Calculated properties

Within optB88-vdW, Cs2AgF4 (space group Cmce) is found to have a spin moment of silver of 0.43 μ_B.